{"formula": "Au1 Pt2 Zn6", "sg": "No. 12", "case": "(001) surface plane, 15.7 Å film", "xc": "BEEF-vdW", "remark": "doubtful: it includes the strain energy of another functional's geometry", "surface energy γ [J m⁻²]": 1.0}
{"formula": "Ge1 Pt2 Si2", "sg": "No. 11", "case": "(010) surface plane, 5.4 Å film", "xc": "HSEsol+SOC", "remark": "doubtful: it includes the strain energy of another functional's geometry", "surface energy γ [J m⁻²]": 1.5}
{"formula": "Ag4 Al3", "sg": "No. 166", "case": "(112̄0) surface plane, 5.8 Å film", "xc": "LDA", "surface energy γ [J m⁻²]": 1.4}
{"formula": "Ca3 Ir4 Sn4", "sg": "No. 217", "case": "(100) surface plane, 8.0 Å film", "xc": "LDA (VWN)", "remark": "doubtful: it includes the strain energy of another functional's geometry", "surface energy γ [J m⁻²]": 1.5}
{"formula": "Cd4 Mn1 S4 Se1", "sg": "No. 82", "case": "(100) surface plane, 18.3 Å film", "xc": "PBEsol", "surface energy γ [J m⁻²]": 0.7}
{"formula": "I1 Mg1 Sb1 Se2", "sg": "No. 12", "case": "(100) surface plane, 13.2 Å film", "xc": "HSEsol", "remark": "doubtful: it includes the strain energy of another functional's geometry", "surface energy γ [J m⁻²]": 0.2}
{"formula": "Ni2 Si2 Y3", "sg": "No. 71", "case": "(100) surface plane, 10.0 Å film", "xc": "r2SCAN+rVV10", "surface energy γ [J m⁻²]": 1.8}
{"formula": "Co2Pt", "sg": "Pnma", "case": "(100) surface, 10.3 Å film", "xc": "PBEsol", "surface energy γ [J m⁻²]": 2.6}